Calculated properties

| Crystal | Space group | Method | net magnetization [Bohr magnetons per atom] |
|---|---|---|---|
| CuTe2Br | P21/c | r2SCAN+rVV10 | 0.00 |
| Lu2IrO5 | C2/m, monoclinic | r2SCAN | 0.00 |
| Pd2MnIn | I4/mmm | PBE | 0.00 |
| LuPdPb | P63mc | r2SCAN | 0.00 |
| PtSeI | P2/m, monoclinic | r2SCAN+D4 | 0.00 |
| Li3ZnAlS4 | C222_1, orthorhombic | r2SCANh | 0.00 |
| KInIBr | P4/mmm | PBE | 0.00 |
| Cs2PdBi2 | P4/mmm, tetragonal | PBE | 0.03 |
| Li2CrCl4 | Cmmm, orthorhombic | r2SCAN+U | 0.00 |
| chromium(II) phosphate | C2, monoclinic | r2SCAN+U+rVV10 | 0.31 |
| Tl3Ge2F11 | I4/mmm, tetragonal | r2SCAN | 0.00 |
| LiLuWO5 | P2_1/c, monoclinic | HSE06 | 0.00 |